DFT results

- trigonal gadolinium chromium iridium oxide GdCrIrO6 (space group P-31c, No. 163): r2SCAN magnetic transition temperature (MFA) 574 K, asymptotic Curie temperature -167 K, energy width of the spin-wave spectrum 125 meV, quadratic spin-wave dispersion coefficient 89 meV Å², exchange stiffness A 2.3 pJ/m
- trigonal Sm2O2Se (space group P-3m1, No. 164): r2SCAN enthalpy of formation -3.36 eV atom⁻¹